Simulation summary

According to LDA, SbNi2GaO6 (R3) has a formation energy of -1.4 eV per atom.
At the r2SCAN+D3(BJ) level, Y5Te7 (C2/m) (remark: doubtful: it includes the strain energy of another functional's geometry) shows a formation energy of -1.7 eV per atom.
At the LAK level, ordered Sr0.5Ba0.5HfO3 (P4/mmm) (remark: doubtful: it includes the strain energy of another functional's geometry) shows a formation energy of -3.8 eV per atom.
According to LDA, Au3GeS4 (Pmn21) (remark: doubtful: it includes the strain energy of another functional's geometry) has a formation energy of 0.0 eV per atom.
According to PET-MAD-S 1.6 (machine-learned potential), Mg2CdHg4Te7 (R3m) has a formation energy of -0.5 eV per atom.
According to GGA-PBEsol, MnV4Co2Pd (I4/mmm) has a formation energy of 0.0 eV per atom.
At the r²SCAN level, WPtNi2Al4 (R3m) shows a formation energy of -0.5 eV per atom.
According to mBEEF, CaSnBi2O8 (Imm2) (remark: doubtful: it includes the strain energy of another functional's geometry) has a formation energy of -1.5 eV per atom.
At the RPA@r2SCAN level, LiZrRhSn (F-43m) (remark: doubtful: it includes the strain energy of another functional's geometry) shows a formation energy of -0.8 eV per atom.
At the r²SCAN level, Ti2FeIr2PdAl2 (P-4m2) shows a formation energy of -0.9 eV per atom.
At the HSE level, Co8BC3 (C2/m) (moments aligned ferromagnetically) (remark: doubtful: it includes the strain energy of another functional's geometry) shows a formation energy of 0.4 eV per atom.
According to MACE-MPA-0 (machine-learned potential), MnCo2In3 (P4/mmm) has a formation energy of 0.1 eV per atom.
At the GGA-PBEsol level, Ba5Sn (P4/mmm) shows a formation energy of -0.2 eV per atom.
At the SCAN+rVV10 level, Hf2Zn3Si (Fmmm) (remark: doubtful: it includes the strain energy of another functional's geometry) shows a formation energy of -0.4 eV per atom.
According to MACE-MPA-0+D3(BJ) (machine-learned potential), SrCa3SiGe (P1) has a formation energy of -0.6 eV per atom.
According to r2SCAN+D3(BJ), VZrS2Se2 (C2/m) has a formation energy of -1.3 eV per atom.
According to r²SCAN, ZrPd6Bi (P4/mmm) has a formation energy of -0.5 eV per atom.
At the rVV10 level, SnZnSeTe (R3m) shows a formation energy of -0.3 eV per atom.
At the PET-OMat-S (machine-learned potential) level, WRuCoAl9 (R3) shows a formation energy of -0.2 eV per atom.
According to HSE, Zr4RhPdP2 (Pm) (remark: doubtful: it includes the strain energy of another functional's geometry) has a formation energy of -1.2 eV per atom.
According to HSE, SrRhH6 (R-3m) has a formation energy of -0.1 eV per atom.
According to LDA, BaPdSiGe2 (I4mm) (remark: doubtful: it includes the strain energy of another functional's geometry) has a formation energy of -0.6 eV per atom.
At the SCAN+rVV10 level, Cs2LaYO4 (P2/m) shows a formation energy of -3.0 eV per atom.
According to optB86b-vdW, β-quartz SiO2 (remark: doubtful: it includes the strain energy of another functional's geometry) has a formation energy of -2.9 eV per atom. Experiment gives SiO2 (phase not stated) a formation enthalpy of -910.9 kJ/mol (298.15 K, solid).